First-principles data

B2 CaTl was studied in GGA-PBEsol, where its heat of formation equals -0.50 eV per atom. Experiment gives it a formation enthalpy of -163.2 kJ/mol, or -0.8457 eV/atom.
Within GGA-PBE, HfWVC3 in P3m1 (remark: doubtful: it includes the strain energy of another functional's geometry) is found to have a heat of formation of -0.42 eV per atom.
tetragonal AgPN2 in No. 122 was studied in r²SCAN (remark: doubtful: it includes the strain energy of another functional's geometry), where its heat of formation equals -0.11 eV per atom.
Within r²SCAN, tetragonal Sr2ZnP2 in No. 139 (remark: doubtful) is found to have a heat of formation of -1.03 eV per atom.
cubic NbWMo2 in No. 225 was studied in GGA-PBE, where its heat of formation equals -0.11 eV per atom.
Within GGA-PBEsol, orthorhombic TaTiAl6 in No. 65 is found to have a heat of formation of -0.37 eV per atom.
Within PBEsol+SOC, cubic TiMo in No. 221 is found to have a heat of formation of -0.05 eV per atom.
tetragonal ordered Hf0.5Zr0.5WN2 in No. 119 was studied in GGA-PBEsol, where its heat of formation equals -0.93 eV per atom.
hexagonal ordered Ta0.5Nb0.5Si in No. 187 was studied in PET-MAD-S 1.6 (machine-learned potential), where its heat of formation equals 0.11 eV per atom.
Within r²SCAN, rock-salt ZrN in Fm-3m is found to have a heat of formation of -1.94 eV per atom. Measurements on it find a formation enthalpy of -365.5 kJ/mol (B1).
Within MACE-MPA-0 (machine-learned potential), orthorhombic titanium disulphide in No. 60 is found to have a heat of formation of -1.16 eV per atom. Experiment gives TiS2 (α, P-3m1) a formation enthalpy of -97.3 kcal/mol (298 K).
Within r²SCAN, hexagonal TaNb2N3 in No. 189 is found to have a heat of formation of -1.34 eV per atom.